DFT results

Nb2SSeTe2 (space group P3m1), (0001)-plane biaxial strain: -0.5% by rVV10 => volume per atom 24.8 A^3/atom
ZnY2Pd3 (space group P4/mmm), (001)-plane biaxial strain: -1% by DFT-r2SCAN => volume per atom 18.8 A^3/atom
Cs2TaOBr5 (space group I4mm), pressurized to 4.5 GPa by DFT-PBEsol => volume per atom 27.1 A^3/atom
Ta2Nb2CN (space group P3m1) by PET-OMAD-S (machine-learned potential) => volume per atom 13.5 A^3/atom
Sr3CaSe4 (space group Pm-3m) by CHGNet 0.3.0 (machine-learned potential) => volume per atom 30.4 A^3/atom
TiSnZrS6 (space group P-31c) by rev-vdW-DF2 => volume per atom 21.6 A^3/atom
Mo2RhNi (space group P4/mmm) by r2SCAN+rVV10 => volume per atom 13.6 A^3/atom
Pt7Si (space group Fm-3m) by GFN1-xTB (tight binding) => volume per atom 17.1 A^3/atom
YHf2Al4 (space group I4/mmm) by BEEF-vdW => volume per atom 20.3 A^3/atom
Sr4Ag4AsPBi2 (space group P3m1) by PET-MAD-S 1.6 (machine-learned potential) => volume per atom 27.1 A^3/atom
Y2Pt4ZnAl3 (space group P-4m2) by DFT-PBEsol => volume per atom 17.9 A^3/atom
VMo2Mn6Si3 (space group C2/m) by SevenNet-l3i5 (machine-learned potential) => volume per atom 12.0 A^3/atom
C6H6ClNO (space group P21) by rVV10 => volume per atom 10.0 A^3/atom
Sc3CAs (space group Cmcm) by DFT-PBEsol => volume per atom 16.8 A^3/atom
Pt2NiCo3 (space group C2/m) by PET-OMat-S (machine-learned potential) => volume per atom 12.7 A^3/atom
NaFeO3 (space group R-3) by DFT-r2SCAN => volume per atom 10.9 A^3/atom